First-principles data

compound, space group, method, remark, bulk modulus [GPa]
Be2Nb, P6/mmm, DFT-PBEsol, -, 165
Mo3Cu, Pm-3n, hybrid DFT (HSE06), -, 253
CaGeTe2, Pm, MACE-MPA-0 (machine-learned potential), -, 32
CdHg2S2Se, Cmc21, DFT-PBEsol, -, 57
MnTlAl2, I4/mmm, PET-OMat-S (machine-learned potential), not the ground state, 25
ordered SrCaMgSb1.5As0.5, Cm, DFT-PBEsol, -, 36
LaScSe2, R3m, PET-MAD-S 1.6 (machine-learned potential), -, 76
VRuRhZn, F-43m, MACE-MPA-0 (machine-learned potential), -, 220
AlPSe3Te, P1, DFT-PBEsol, -, 21
BaLa2Se3, P-3m1, DFT-PBEsol, -, 63
In4GaAs5, I-4, PET-OMat-S (machine-learned potential), -, 50
Au2NiPdSb8, I4/mmm, hybrid DFT (HSE06), -, 85